Sc4Zr5 [R-3m], (01-12) surface | r2SCAN | surface energy γ: 1.53 J/m²
CaLiSbSiO6(001) surface [P4_2/n] | r2SCAN | surface energy γ: 1.65 J/m²
LiTiZn2 [Fm-3m], (331) surface | PBEsol | surface energy γ: 1.60 J/m²
Li2GeP2 [I-42d], (101) surface | r2SCAN (remark: perhaps lowered by a distortion) | surface energy γ: 0.53 J/m²
Ti2La3Ge4N11(11-1) surface [Pc] | r2SCAN (remark: may be polar) | surface energy γ: 1.47 J/m²
ordered LiZnIn0.5Ga2.5As4(011) surface [Pmm2] | r²SCAN+rVV10 | surface energy γ: 0.85 J/m²
GdTa3O6 [P6322], (0001) surface | r2SCAN (remark: may be polar) | surface energy γ: 1.89 J/m²
Li3PS4(210) surface [Pna2_1] | r2SCAN (remark: perhaps lowered by a distortion) | surface energy γ: 0.27 J/m²